{"formula": "monoclinic yttrium indium aluminum nitride (Y6InAlN8)", "sg": "C2/m", "case": "neutral Li interstitial defect (Li(i)), periodic cell with 32 atoms", "xc": "r²SCAN", "theoretical maximum bandgap in the neighbourhood of the Fermi energy [eV]": 1.169, "theoretical energy gap between occupied and unoccupied states [eV]": 0.000}
{"formula": "intermetallic MgRh", "case": "(110) surface slab, thickness ≈ 11 Å, Ir substituted for the outermost Rh", "xc": "PBE", "vacuum work function [eV]": 4.40}